{"formula": "BiFe2F9", "sg": "P321", "case": "on the lattice of BiCo2F9", "xc": "r²SCAN", "magnetic moment per atom [Bohr magnetons per atom]": 0.83}